DFT results

- Fe9AlGa2 (space group P-3m1): DFT-PBEsol ΔH_mix relative to Fe₃Ga (Pm3̄m) and Fe₃Al (Pm3̄m) 1.298 meV atom⁻¹, ν_VRH 0.344, polycrystalline longitudinal sound velocity 5.859 km/s, polycrystalline transverse sound velocity 2.858 km/s, Debye temperature derived from elastic moduli 421.6 K